| formula | system | theory | remark | stable charge state q for any E_F in the a-In3GaZn2O8 gap [e] |
|---|---|---|---|---|
| Ga_Al defect near the interface between amorphous Al2O3 and the amorphous In3GaZn2O8 beneath it | 4.4 Å from interface 2 in a-Al2O3, coordinated by 5 O | TASK | one site in one model; shallow levels aren't counted | 0.00 |